When an O-vacancy–2F complex near the interface of an orthorhombic Hf0.5Zr0.5O2(100) layer on amorphous Al2O3 (a-Al2O3 side of interface 1, d = 0.0 Å) is calculated with r2SCAN (remark: one site in one model; a lower structure may be missing; not checked against measurements), the binding energy (positive if bound) relative to 2 free F atoms (Fermi level at mid-gap of orthorhombic Hf0.5Zr0.5O2) is 9.41 eV.